DFT results

The 84 O atoms in amorphous In-Ga-Zn oxide (In:Ga:Zn = 1:3:6) (defect-free, quenched sample 8) was studied in DFT-r2SCAN (remark: not checked against measurements; a learned potential made the glass), where its initial-state O 1s BE shift vs. the overall O mean, averaged over the 14 atoms with 2 Ga and 1 Zn nearest neighbors equals 0.10 eV, its initial-state O 1s BE shift vs. the overall O mean, averaged over the 4 atoms with 2 Ga and 2 Zn nearest neighbors equals 0.65 eV, its initial-state O 1s BE shift vs. the overall O mean, averaged over the 13 atoms with 1 Ga and 2 Zn nearest neighbors equals -0.20 eV, its initial-state O 1s BE shift vs. the overall O mean, averaged over the 12 atoms with 1 Ga and 3 Zn nearest neighbors equals 0.20 eV, its site-averaged initial-state O 1s core-electron binding energy (CEBE) shift in the 1 In + 1 Ga + 1 Zn coordination environment (6 sites, zero at the mean of all O) equals -0.23 eV and its site-averaged initial-state O 1s core-electron binding energy (CEBE) shift in the 1 In + 1 Ga + 2 Zn coordination environment (5 sites, zero at the mean of all O) equals 0.33 eV.

The 15 O atoms (those within 4 Å of the defect) at an O vacancy holding one H (charge -1; as H on metal; the missing O was bonded to 3 Ga; nearest metals Ga at 1.5 Å, Ga at 1.5 Å, Ga at 1.8 Å, Ga at 3.3 Å and Ga at 3.5 Å) in a-Ga-Zn-O (cation ratio Ga:Zn = 5:1) was studied in DFT-r2SCAN (remark: not checked against measurements; a learned potential made the glass; metals trap two of the electrons; without the cell's charged background, about 0.2 eV higher per unit of positive charge), where its mean O 1s binding energy shift in the initial-state approximation, relative to the same atoms without the defect equals -0.18 eV.

The 15 O atoms (those within 4 Å of the defect) at an O vacancy with one H 2.4 Å away (charge -1; as H on metal; the missing O was bonded to 1 Ga and 2 Zn; the metals nearest to the vacant site are Zn at 1.5 Å, Ga at 1.6 Å, Zn at 1.6 Å, Zn at 3.5 Å and Ga at 3.6 Å) in amorphous InGaZnO4 of low density (5.24 g/cm³) was studied in DFT-r2SCAN (remark: not checked against measurements; a learned potential made the glass; metals trap two of the electrons, and in HSE06 such forms are almost never as stable as charge +1; without the cell's charged background, about 0.2 eV higher per unit of positive charge), where its mean O 1s binding energy shift in the initial-state approximation, relative to the same atoms without the defect equals -0.12 eV.

The 10 non-hydroxyl O atoms (those within 4 Å of the defect) at interstitial H (charge +1; as a hydroxyl; nearest metals In at 2.6 Å, Zn at 2.6 Å, In at 2.7 Å, In at 2.7 Å and In at 3.0 Å) in amorphous In-Zn oxide (In:Zn = 2:1) was studied in DFT-r2SCAN (remark: not checked against measurements; a learned potential made the glass; includes a lasting rearrangement of the glass; without the cell's charged background, about 0.2 eV higher per unit of positive charge), where its mean O 1s binding energy shift in the initial-state approximation, relative to the same atoms without the defect equals -0.10 eV.

Within DFT-r2SCAN, the 13 O atoms (those within 4 Å of the defect) at interstitial H (charge -1; as H on metal; nearest metals Ga at 1.7 Å, In at 1.9 Å, In at 2.4 Å, Ga at 2.9 Å and Ga at 3.4 Å) in a-In-Ga-O (cation ratio In:Ga = 1:2) (remark: not checked against measurements; a learned potential made the glass; usually not the lowest form at this charge; without the cell's charged background, about 0.2 eV higher per unit of positive charge) is found to have a mean O 1s binding energy shift in the initial-state approximation, relative to the same atoms without the defect of -0.25 eV.

The 11 non-hydroxyl O atoms (those within 4 Å of the defect) at interstitial H (charge +1; as a hydroxyl; nearest metals Zn at 2.4 Å, Zn at 2.4 Å, In at 2.7 Å, In at 2.9 Å and Ga at 3.0 Å) in amorphous oxide with a metal composition of In:Ga:Zn = 3:1:1 was studied in DFT-r2SCAN (remark: not checked against measurements; a learned potential made the glass; without the cell's charged background, about 0.2 eV higher per unit of positive charge), where its mean O 1s binding energy shift in the initial-state approximation, relative to the same atoms without the defect equals 0.06 eV.

Within DFT-r2SCAN, the 12 O atoms (those within 4 Å of the defect) at an O vacancy (charge 0; the missing O was bonded to 2 Ga and 1 Zn; nearest metals Ga at 1.6 Å, Ga at 1.8 Å, Zn at 2.5 Å, Zn at 3.0 Å and Zn at 3.4 Å) in amorphous Ga-Zn oxide (Ga:Zn = 1:5) (remark: not checked against measurements; a learned potential made the glass) is found to have a mean O 1s binding energy shift in the initial-state approximation, relative to the same atoms without the defect of 0.03 eV.

The model's 15 O atoms bonded to three Al and one Ta in the amorphous Al2O3 in a stack of amorphous Al2O3 between TaN(001) electrodes was studied in PBEsol on r2SCAN geometries (remark: atoms' shifts narrowly missed their lab check; one small model of the interface; the stack has a lower, rebuilt form; the shift's zero is unsure by a few tenths of an eV), where its mean O 1s binding energy shift in the initial-state approximation, relative to the average binding energy in amorphous Al$_{2}$O$_{3}$ at 3–5.5 Å from the metal equals 0.31 eV, its minimum initial-state O 1s binding energy minus the mean value in the amorphous Al$_{2}$O$_{3}$ layer 3–5.5 Å from the metal equals -0.08 eV and its highest O 1s binding energy shift without final-state screening, with zero at the mean line in amorphous Al$_{2}$O$_{3}$ at a distance of 3 to 5.5 Å from the metal equals 0.62 eV.